First-principles data

- 4H-SiC (P63mc), +4.5% biaxial strain in the (0001) plane: GFN1-xTB (tight binding) total energy per atom referenced to zero strain 64.22 meV per atom, mean in-plane stress σ∥ (positive = tensile) 18.71 GPa
- Ge3Si (P-6m2), +1% uniaxial strain along [0001]: PET-OMAD-S (machine-learned potential) total energy per atom referenced to zero strain 0.957 meV per atom, uniaxial stress σ (positive in tension) 1.340 GPa